Calculations on Be1 Ca1 F4 [I4₁/a, no. 88] (shear strain of +3.6% between the [110] and [001] directions) with PBE0 yield a calculated E_g of 11.12 eV.
With HSE12, we obtain for Pd1 Sn1 Ti1 [P6₃/mmc, no. 194] an average volume per atom of 17.3 A^3/atom.
Calculations on As2 Ga7 Sb5 [R3m, no. 160] with PBEsol yield an average volume per atom of 26.8 A^3/atom.
With PBEsol, we obtain for La1 Lu1 P2 [P4/mmm, no. 123] a ρ of 6.596 g/cm^3, an average distance from each atom to its closest neighbor of 2.863 Å, a lattice constant a of 4.065 Å, a length of lattice vector c of 5.726 Å and an average Lu-site bond length (6 nearest neighbors) of 2.870 Å.